Mo4Y2O15 (No. 14), fluorine on the oxygen site, Wyckoff position 4e (0.28, 0.65, 0.08), at the chemical potential limit most favorable to the defect by r2SCAN with HSE06 band edges => defect formation energy at mid-gap 0.50 eV